Computed values

## substitutional Ta on the Al site at the Σ5(310)[001] symmetric tilt grain boundary of CsCl-type NiAl, solute coverage 3.86 atoms/nm²
r2SCAN results
remark: the solute changed the boundary's structure
nearest-neighbour Ta–Ni spacing (minimum): 2.52 Å
shortest Ta-Ta contact: 2.86 Å
nearest-neighbour Ta–Al spacing (minimum): 2.88 Å
normal expansion relative to the clean grain boundary: 0.05 Å